First-principles data

r2SCAN meta-GGA gives Y3Co2 [No. 65] a Drude plasma frequency of 1.67 eV, a root-mean-square Fermi velocity of 2.39 ×10⁵ m/s, a resistivity–mean free path product (ρλ) of 46.7 ×10⁻¹⁶ Ω m², a minimum unscreened plasma frequency of 1.45 eV, a largest principal value of ωp of 1.95 eV and a best-axis ρλ of 37.7 ×10⁻¹⁶ Ω m². r2SCAN meta-GGA predicts that LaY2Ga6 [No. 191] has a Drude plasma frequency of 4.09 eV, a root-mean-square Fermi velocity of 6.01 ×10⁵ m/s, a resistivity–mean free path product (ρλ) of 18.5 ×10⁻¹⁶ Ω m², a minimum unscreened plasma frequency of 3.87 eV, a largest principal value of ωp of 4.19 eV and a best-axis ρλ of 17.8 ×10⁻¹⁶ Ω m². r2SCAN meta-GGA predicts that Ca5Mg6 [No. 12] has a Drude plasma frequency of 3.81 eV, a root-mean-square Fermi velocity of 5.17 ×10⁵ m/s, a resistivity–mean free path product (ρλ) of 19.4 ×10⁻¹⁶ Ω m², a minimum unscreened plasma frequency of 3.63 eV, a largest principal value of ωp of 3.98 eV and a best-axis ρλ of 17.4 ×10⁻¹⁶ Ω m². r2SCAN meta-GGA gives AgAuSn2 [No. 160] a Drude plasma frequency of 6.99 eV, a root-mean-square Fermi velocity of 11.1 ×10⁵ m/s, a resistivity–mean free path product (ρλ) of 11.5 ×10⁻¹⁶ Ω m², a minimum unscreened plasma frequency of 6.86 eV, a largest principal value of ωp of 7.25 eV and a best-axis ρλ of 10.7 ×10⁻¹⁶ Ω m². r2SCAN meta-GGA gives Y3Ge3Si2 [No. 189] a Drude plasma frequency of 3.57 eV, a root-mean-square Fermi velocity of 4.69 ×10⁵ m/s, a resistivity–mean free path product (ρλ) of 19.8 ×10⁻¹⁶ Ω m², a minimum unscreened plasma frequency of 3.50 eV, a largest principal value of ωp of 3.69 eV and a best-axis ρλ of 17.4 ×10⁻¹⁶ Ω m². r2SCAN meta-GGA predicts that EuCoAs2 [Cmcm] has a Drude plasma frequency of 2.57 eV, a root-mean-square Fermi velocity of 2.70 ×10⁵ m/s, a resistivity–mean free path product (ρλ) of 21.7 ×10⁻¹⁶ Ω m², a minimum unscreened plasma frequency of 1.92 eV, a largest principal value of ωp of 3.04 eV and a best-axis ρλ of 15.8 ×10⁻¹⁶ Ω m². r2SCAN+rVV10 predicts that LaFeC [No. 69] has a Drude plasma frequency of 1.89 eV, a root-mean-square Fermi velocity of 2.63 ×10⁵ m/s, a resistivity–mean free path product (ρλ) of 40.5 ×10⁻¹⁶ Ω m², a minimum unscreened plasma frequency of 1.29 eV, a largest principal value of ωp of 2.38 eV and a best-axis ρλ of 25.9 ×10⁻¹⁶ Ω m². r2SCAN meta-GGA predicts that Sr2AgIn3Sn4 [P-4m2] has a Drude plasma frequency of 4.66 eV, a root-mean-square Fermi velocity of 9.21 ×10⁵ m/s, a resistivity–mean free path product (ρλ) of 22.7 ×10⁻¹⁶ Ω m², a minimum unscreened plasma frequency of 1.62 eV, a largest principal value of ωp of 5.59 eV and a best-axis ρλ of 16.2 ×10⁻¹⁶ Ω m². r2SCAN meta-GGA gives LaMgPdGa2 [Imm2] a Drude plasma frequency of 4.40 eV, a root-mean-square Fermi velocity of 5.92 ×10⁵ m/s, a resistivity–mean free path product (ρλ) of 15.6 ×10⁻¹⁶ Ω m², a minimum unscreened plasma frequency of 4.30 eV, a largest principal value of ωp of 4.47 eV and a best-axis ρλ of 14.8 ×10⁻¹⁶ Ω m². r2SCAN meta-GGA predicts that PdPt10In6 [No. 12] has a Drude plasma frequency of 4.39 eV, a root-mean-square Fermi velocity of 6.33 ×10⁵ m/s, a resistivity–mean free path product (ρλ) of 17.7 ×10⁻¹⁶ Ω m², a minimum unscreened plasma frequency of 3.26 eV, a largest principal value of ωp of 5.04 eV and a best-axis ρλ of 14.8 ×10⁻¹⁶ Ω m². r2SCAN meta-GGA gives Mg23Ga6 [No. 225] a Drude plasma frequency of 3.79 eV, a root-mean-square Fermi velocity of 5.70 ×10⁵ m/s and a resistivity–mean free path product (ρλ) of 21.1 ×10⁻¹⁶ Ω m². r2SCAN meta-GGA predicts that Zr2CoRu [No. 225] has a Drude plasma frequency of 4.21 eV, a root-mean-square Fermi velocity of 5.14 ×10⁵ m/s, a resistivity–mean free path product (ρλ) of 14.9 ×10⁻¹⁶ Ω m² and a spin polarisation of the current of 51 %. r2SCAN meta-GGA predicts that CaMg2AgIn4 [No. 166] has a Drude plasma frequency of 5.73 eV, a root-mean-square Fermi velocity of 8.68 ×10⁵ m/s, a resistivity–mean free path product (ρλ) of 14.0 ×10⁻¹⁶ Ω m², a minimum unscreened plasma frequency of 5.14 eV, a largest principal value of ωp of 6.01 eV and a best-axis ρλ of 13.0 ×10⁻¹⁶ Ω m². r2SCAN meta-GGA predicts that La2RhAl [Amm2] has a Drude plasma frequency of 3.22 eV, a root-mean-square Fermi velocity of 3.51 ×10⁵ m/s, a resistivity–mean free path product (ρλ) of 18.5 ×10⁻¹⁶ Ω m², a minimum unscreened plasma frequency of 2.99 eV, a largest principal value of ωp of 3.38 eV and a best-axis ρλ of 17.4 ×10⁻¹⁶ Ω m². r2SCAN meta-GGA gives PtAu2Sn4 [No. 12] a Drude plasma frequency of 6.02 eV, a root-mean-square Fermi velocity of 8.85 ×10⁵ m/s, a resistivity–mean free path product (ρλ) of 12.7 ×10⁻¹⁶ Ω m², a minimum unscreened plasma frequency of 5.18 eV, a largest principal value of ωp of 6.42 eV and a best-axis ρλ of 11.2 ×10⁻¹⁶ Ω m². r2SCAN meta-GGA gives Ta6C5 [No. 151] a Drude plasma frequency of 2.72 eV, a root-mean-square Fermi velocity of 3.62 ×10⁵ m/s, a resistivity–mean free path product (ρλ) of 26.5 ×10⁻¹⁶ Ω m², a minimum unscreened plasma frequency of 2.19 eV, a largest principal value of ωp of 2.95 eV and a best-axis ρλ of 21.6 ×10⁻¹⁶ Ω m².